Calculated properties

Formula & Space group & System & Functional & Calculated largest E$_{g}$ near the Fermi energy [eV] & Calculated HOMO-LUMO energy gap ΔE$_{HL}$ [eV] & net spin magnetic moment per cell [μB] & max. atomic spin moment m$_{s}$ [μB] \\
\hline
Sr$_{4}$SbBr$_{5}$ & C2/m & point defect $\mathrm{V_{Br}}$[0] (site 3 of 3), simulation box of 30 atoms & HSE06 & 0.897 & 0.889 & 1 & 0.056 \\